Computed values

Task: estimate the r2SCANh result for Ca4N4Zr (C2/c, no. 15).
Answer: calculated Eg^dir 2.59 eV, calculated Eg^SOC 2.43 eV, D_calc 3.43 g cm⁻³ and formation energy with respect to competing phases 57 meV/atom

Q: What does hybrid DFT (HSE06) give for ordered Mg0.75Zn0.25O (I4/mmm, no. 139)?
A: The calculated Eg^dir is 5.54 eV.

Q: What does hybrid DFT (HSE06) give for C2LaRh (P41, no. 76)?
A: The calculated Eg^dir is 0.47 eV, the calculated Eg^SOC is 0.20 eV, the D_calc is 7.36 g cm⁻³ and the formation energy with respect to competing phases is -7 meV/atom.

When GaS (hexagonal, P63/mmc) is measured, the smallest direct gap is 3.05 eV.
Task: estimate the hybrid DFT (HSE06) result for gallium(II) sulfide (P-62c, no. 190).
Answer: calculated Eg^dir 2.71 eV

Q: What does hybrid DFT (HSE06) give for B3GeNaO7 (Pna21, no. 33)?
A: The calculated Eg^dir is 6.54 eV and the calculated Eg^SOC is 6.54 eV.

Task: estimate the hybrid DFT (HSE06) result for K2Ba2(O2)3 (I213).
Answer: calculated Eg^dir 4.93 eV and calculated Eg^SOC 4.83 eV

Q: What does DFT (r2SCAN) give for Ba2MnO4 (Pnma)?
A: The calculated Eg^dir is 0.81 eV.

Task: estimate the r2SCAN+rVV10 result for BeCa6F30Th6 (R-3, no. 148).
Answer: calculated Eg^dir 1.00 eV

Q: What does hybrid DFT (HSE06) give for Ba2Nb2O10Te (Pbca, no. 61)?
A: The calculated Eg^dir is 4.98 eV and the calculated Eg^SOC is 4.96 eV.

Task: estimate the hybrid DFT (HSE06) result for PtRb2Se2 (Immm, no. 71).
Answer: calculated Eg^dir 2.68 eV and calculated Eg^SOC 2.06 eV

Task: estimate the hybrid DFT (HSE06) result for CuLaO3 (Pm-3m, no. 221).
Answer: calculated Eg^dir 2.30 eV, D_calc 7.39 g cm⁻³ and formation energy with respect to competing phases 101 meV/atom

Q: What does hybrid DFT (HSE06) give for Al12Ga8Li9MgN31Si2Sr8 (P1, no. 1)?
A: The calculated Eg^dir is 3.49 eV and the calculated Eg^SOC is 3.45 eV.

Q: What does hybrid DFT (HSE06) give for AlPSeZn (P3m1, no. 156)?
A: The calculated Eg^dir is 2.96 eV and the calculated Eg^SOC is 2.61 eV.

Task: estimate the hybrid DFT (HSE06) result for Ag2MgO4Sn (C2/c, no. 15).
Answer: calculated Eg^dir 2.20 eV

Q: What does hybrid DFT (HSE06) give for AlCl5Cs2CuF (P21/m, no. 11)?
A: The calculated Eg^dir is 4.92 eV, the calculated Eg^SOC is 4.83 eV, the D_calc is 2.36 g cm⁻³ and the formation energy with respect to competing phases is 25 meV/atom.

Q: What does hybrid DFT (HSE06) give for Ca2SnSrTe4 (Cm, no. 8)?
A: The calculated Eg^dir is 0.96 eV and the calculated Eg^SOC is 0.76 eV.